Simulation summary

Crystal; Space group; Theory; Result
orthorhombic Na3ScV2O8; No. 58; r2SCAN; magnetic moment 0.00 μB per atom
TaCoIr2; P4/mmm; r2SCAN; E_f -0.54 eV per atom